Within rVV10, Sn substituting for Sb (8-fold site) in SrMnSb2 (P4/nmm) (1 in 16) (remark: not the ground state) is found to have a mean density of states in a window of roughly ±0.4 eV centred on E_F of 0.770 states/eV per atom, a spin polarization ratio near the Fermi energy of -19.20 %, a net magnetic moment of the simulation cell (spin only) of 31.9 μ_B and a largest local spin magnetic moment μ_spin of 3.711 μ_B.